Simulation summary

DFT-PBEsol run on hexagonal tin carbide (P63mc) finished: V/N = 15.9 Å3/atom